Q: What does detailed balance with unit sticking on optB88-vdW//rev-vdW-DF2 give for Rh(EtCp)(chd) adsorbed on Rh(211) (chd: 1,3-cyclohexadiene) (remark: the same calculation in rev-vdW-DF2 missed its lab check on binding energies)?
A: The log10(k_des/s⁻¹) at 200 °C is -20.1, the log10(k_des/s⁻¹) at 300 °C is -13.3 and the log10(k_des/s⁻¹) at 400 °C is -8.6.

Task: estimate the r2SCAN+rVV10 result for a 5-layer stack of WSe2 in AbA BcB CbC BcB CbC stacking (site order: bottom to top, uppercase = anion).
Answer: interlayer distance between the facing atomic planes of layers 1 and 2 from the bottom 3.281 angstrom, interlayer distance between the facing atomic planes of layers 2 and 3 from the bottom 3.260 angstrom, interlayer distance between the facing atomic planes of layers 3 and 4 from the bottom 3.261 angstrom and interlayer distance between the facing atomic planes of layers 4 and 5 from the bottom 3.268 angstrom

Task: estimate the r2SCAN result for a freestanding 1.06-nm-diameter nanowire oriented along the [010] direction of RhSi (Pnma, no. 62) (20 atoms/cell, cell formula Rh10Si10).
Answer: fractional coordination loss 1 − ⟨Z⟩/Z_bulk of the ideal cut (neighbors within 2.89 Å) 24 % and fraction of undercoordinated atoms in the ideal bulk-cut structure 65 %

Task: estimate the r2SCAN-D4//ωB97X-D3(BJ) result for gaseous ZnMeEt (name: ethyl(methyl)zinc) (remark: not checked against measurements).
Answer: adiabatic ionization energy 8.20 eV

Task: estimate the TASK result for an O vacancy with added NH near the interface of amorphous HfO2 on amorphous In2O3 (1.0 Å into the amorphous HfO2 from interface 1) (remark: one site in one model; the passivant doesn't stay bonded at the defect; its depth differs with its charge; the same calculation in HSE06 missed its lab check).
Answer: E(+4/+3) − E_V, with E_V of amorphous In2O3 0.90 eV and E(+3/+1) − E_V, with E_V of amorphous In2O3 0.81 eV

Task: estimate the transition-state theory on r2SCAN+rVV10 result for the reaction O-H* + Mo(NtBu)2(NMe2)2 → O-Mo(NtBu)2(NMe2)* + HNMe2 (Mo(NtBu)2(NMe2)2 = bis(tert-butylimido)bis(dimethylamido)molybdenum) on Cu2O(100) with 5.6 bridging OH/nm² (model of native copper oxide) (lateral cell area 1.43 nm², under 10 Pa of gas) (remark: this method missed its lab check on sticking probabilities).
Answer: Arrhenius activation energy of the surface reaction starting from the adsorbed state at 250 °C 0.26 eV, log10 of the prefactor of the reaction from the adsorbed state in s⁻¹ at 250 °C 10.8, lg(k/s⁻¹) for the reaction starting from the adsorbed state, 250 °C 8.3, log k_b (base 10, backward reaction, s⁻¹) at 250 °C 4.3 and log10 of the reaction probability at 250 °C -0.6

Q: What does harmonic transition-state theory on r2SCAN+rVV10//rev-vdW-DF2 give for the loss of one Cl atom from adsorbed AlCl3 to the Al/Ir-terminated IrAl(110) surface, leaving AlCl2* and Cl* (remark: the same calculation in rev-vdW-DF2 missed its lab check on barriers; the saddle is mainly another motion than the bond's breaking)?
A: The log₁₀ of the forward rate constant k_f (s⁻¹) at 200 °C is 11.1, the log₁₀ of the forward rate constant k_f (s⁻¹) at 300 °C is 11.4, the log₁₀ of the forward rate constant k_f (s⁻¹) at 400 °C is 11.6, the log10 k_b (s⁻¹ per site, unit coverages) at 300 °C is 10.7 and the log10 of the reactive sticking coefficient at 300 °C is 0.0.

Task: estimate the rev-vdW-DF2 result for an ordered monolayer of the phosphonic acid C2H7O3P (R-PO(OH)2 → RPO3H* + H*, R = ethyl, H* on a surface anion) on bare monoclinic HfO2(-111) substrate (areal density 4.58 nm⁻², 2-molecule supercell) (remark: not checked against measurements; a proton has passed between the heads, so the equation gives their average form).
Answer: energy change per molecule on reaction of the gas with the uncoated surface (negative if energy is released) -2.88 eV and energy change per unit area on reaction of the gas with the uncoated surface (negative if energy is released) -13.2 eV/nm²

Task: estimate the harmonic transition-state theory on r2SCAN+rVV10//rev-vdW-DF2 result for N2H4(ads) → NH2NH(ads) + H(ads) on Ru(0001) at a NH precoverage of 9.8 nm⁻² (simulation cell of 1.02 nm² in the surface plane) (remark: the same calculation in rev-vdW-DF2 missed its lab check on clean surfaces' barriers; the layer rearranges into a higher form than its reference, and a lower one may exist).
Answer: log₁₀ of the forward rate constant k_f (s⁻¹) at 200 °C 2.5, log₁₀ of the forward rate constant k_f (s⁻¹) at 300 °C 4.4, log₁₀ of the forward rate constant k_f (s⁻¹) at 400 °C 5.8, log10 k_b (s⁻¹ per site, unit coverages) at 300 °C 7.0 and log10 of the reactive uptake coefficient at 300 °C, excluding site blocking by the layer -4.3

Task: estimate the LAK on r2SCAN geometries result for the O atom (of those within 4 Å) whose 1s level changes most at an O vacancy holding two H (charge 0) in a-In–Ga–Zn–O with cation ratio In:Ga:Zn = 3:1:2 (remark: such values missed their lab check; a learned potential made the glass; some sites include a lasting rearrangement of the glass).
Answer: mean abs(C_Q) of ¹⁷O over 5 sites 3.39 MHz, lowest absolute value of C_Q(¹⁷O) across 5 sites 1.50 MHz, 5-site maximum of the magnitude of C_Q = eQV_zz/h for O-17 5.59 MHz and spread (1 s.d.) in the absolute value of the nuclear quadrupole coupling constant C_Q of ¹⁷O among 5 sites 1.81 MHz

Q: What does r2SCAN give for a Ga atom (bonded to 4 O; 3.05 Å from the defect) at an O vacancy (charge 0; the missing O was bonded to 2 In and 2 Zn; nearest metals Zn at 1.7 Å, In at 2.2 Å, In at 2.6 Å, Zn at 3.0 Å and Ga at 3.1 Å) in amorphous In-Ga-Zn oxide (In:Ga:Zn = 1:1:2) (remark: not checked against measurements; a learned potential made the glass; with the core hole its sign may differ)?
A: The Ga 1s binding energy shift in the initial-state approximation, relative to the Ga mean in the pristine film is -0.01 eV and the initial-state gallium 1s core-electron binding energy minus that of the same atom without the defect is 0.25 eV.

Q: What does LDA give for polar orthorhombic (Pca21) Hf0.5Zr0.5O2 ((111) film at -3% biaxial strain, one quasi-random Hf16Zr16O64 cell, uniform polarization reversal through the tetragonal structure) (remark: the same calculation in r2SCAN+rVV10 missed its lab check; the tetragonal structure is distorted; real films switch at far lower fields)?
A: The intrinsic coercive field from the maximum slope of the switching path, forward is 15.2 MV/cm and the backward intrinsic coercive field (maximum-slope estimate from the switching path) is 29.9 MV/cm.

Q: What does PBEsol give for chemical (antisite) disorder in IrAl3 (P6_3/mmc, no. 194) (LRO parameter 0.75, ordered = 1, random = 0) (remark: the perfect host distorts too; the lattice partly rebuilt itself on relaxing)?
A: The root mean square deviation (RMSD) of atomic positions from the lattice sites is 0.43 angstrom and the largest principal strain against the perfect crystal at equal volume (in any cell, uncertain by up to 2 points) is 3.0 %.

Q: What does rev-vdW-DF2 give for substitutional C on one Si site 0.5 Å below the Si-terminated (112) surface of tetragonal WSi2 (C moves off-site on relaxation)?
A: The height of C relative to the top atomic plane of the clean surface is -1.13 angstrom, the C off-centering distance is 0.91 angstrom, the distance from the carbon atom to its nearest silicon neighbor is 1.92 angstrom, the distance from the carbon atom to its nearest tungsten neighbor is 2.10 angstrom, the partial charge on C from Bader analysis is -1.45 e and the largest shift in a host atom's position is 0.31 angstrom.

Task: estimate the r2SCAN result for cobalt impurity atoms dissolved in V2N (P-31m, no. 162) (rich conditions defined by equilibrium with the elemental solids or by vacancy formation energies falling to zero, other intermetallic or compound phases disregarded) (remark: this method missed its lab check; this route is in doubt).
Answer: equilibrium activation energy Q for diffusion via V vacancies in the V-rich limit, measured from its lowest-energy site 4.96 eV and equilibrium activation energy for diffusion by the V vacancy mechanism, relative to its most stable site (N-rich limit) 3.32 eV

Task: estimate the RPBE//rev-vdW-DF2 result for AlH(Me-amd) adsorbed on Al-terminated RuAl(100) (Me-amd: N,N'-dimethylacetamidinate) (remark: the same calculation in rev-vdW-DF2 missed its lab check; some starts fell apart, so it may be short-lived).
Answer: energy of formation from Al(s), CH4(g), NH3(g) and H2(g) 4.48 eV